Computed values

low-density a-InGaZnO4 (ρ = 4.75 g/cm³), O atom (bonded to 1 Ga and 2 Zn; 3.92 Å from the defect) at interstitial H (charge +1; as a hydroxyl; nearest metals Ga at 2.4 Å, Zn at 2.5 Å, Zn at 2.7 Å, Zn at 2.7 Å and Zn at 3.2 Å) by HSE06 on r2SCAN geometries (remark: such values missed their lab check; a learned potential made the glass) → quadrupole coupling C_Q of ¹⁷O 5.58 MHz
a-In–Ga–Zn–O with cation ratio In:Ga:Zn = 4:2:3, O atom (bonded to 1 In and 2 Zn; 2.88 Å from the defect) at an O vacancy holding one H (charge -1; as H on metal; the missing O was bonded to 1 In, 1 Ga and 2 Zn; nearest metals In at 1.4 Å, In at 2.1 Å, In at 2.1 Å, Zn at 3.0 Å and Ga at 3.4 Å) by r2SCAN (remark: such values missed their lab check; a learned potential made the glass; metals trap two of the electrons, and in HSE06 such forms are almost never as stable as charge +1) → quadrupole coupling C_Q of ¹⁷O 4.35 MHz, field-gradient asymmetry η 0.24
a-In–Ga–Zn–O with cation ratio In:Ga:Zn = 4:1:1, O atom (bonded to 1 In, 1 Ga and 2 Zn; 3.08 Å from the defect) at an O vacancy holding one H (charge -1; as H on metal; the missing O was bonded to 4 In; nearest metals Ga at 1.7 Å, In at 1.7 Å, In at 1.8 Å, In at 3.2 Å and Zn at 3.6 Å) by LAK on r2SCAN geometries (remark: such values missed their lab check; a learned potential made the glass; it may ionize in a larger cell; metals trap two of the electrons, and in HSE06 such forms are almost never as stable as charge +1) → quadrupole coupling C_Q of ¹⁷O 2.65 MHz